Calculated properties

With BEEF-vdW, we obtain for Mo2C (molybdenum hemicarbide) (Pnnm, no. 58) a density of states N(E) averaged over approximately EF ± 0.2 eV of 0.580 states/eV per atom. With r2SCAN+rVV10, we obtain for the (100) facet of Br5InNa4 (I4/m, no. 87) (slab thickness = 14.4 Å) a surface energy γ of 0.25 J/m².